orthorhombic Sb2Se3, Gd-on-Sb substitution (Gd_Sb), at the 4c position, 6 × Se at ⟨d⟩ = 2.95 Å
functional: r2SCAN+rVV10
distance from the Gd atom to its nearest neighbour, Se (charge +2): 2.88 Å
displacement of the Gd atom from the lattice site (charge +2): 0.71 Å
distance from the Gd atom to its nearest neighbour, Se (charge 0): 2.90 Å
displacement of the Gd atom from the lattice site (charge 0): 0.43 Å
distance from the Gd atom to its nearest neighbour, Se (charge -2): 2.87 Å
displacement of the Gd atom from the lattice site (charge -2): 0.47 Å